formula & symmetry & system & functional & remark & result \\
\hline
W2ReSi6 & Fmmm & interstitial H & r2SCAN & - & binding energy for single-H insertion -2.03 eV; excess volume of the cell with one added H atom over the pristine cell 3.9 Å^3 \\
Tm(HCO2)3 & R3m & - & G₀W₀@r2SCAN & 4f levels left out & computed G0W0 band gap 7.48 eV \\
TlIn$_{16}$Se$_{7}$S$_{16}$ & Pmm2 & spin-restricted & HSEsol & - & atomic volume 30.0 Å³/atom \\
K$_{3}$SbO$_{4}$ & P$\bar{1}$ & (101) slab & r2SCAN+rVV10 & - & surface energy σ 0.52 J m⁻² \\
Ni2ZnGa & P21 & - & r2SCAN & - & r2SCAN-calculated hydrogen adsorption energy ΔE_H -0.42 eV; ΔE$_{ads}$(CH$_{3}$) at the r²SCAN level 0.64 eV; r2SCAN adsorption energy of H relative to that of CH$_{3}$ -1.06 eV \\
thorium monotelluride & Fm$\bar{3}$m & - & r2SCAN & - & E$_{form}$ -1.17 eV/atom \\
rubidium tantalum tungsten selenide (RbTaW$_{2}$Se$_{6}$) & P$\bar{6}$2m & - & r2SCAN+rVV10 & - & modulus of elasticity in shear 24 GPa; E-modulus 60 GPa \\
In3GaSe3 & Pnnm & (100) surface & r2SCAN & - & E$_{vac}$ − E$_{VBM}$ 4.95 eV \\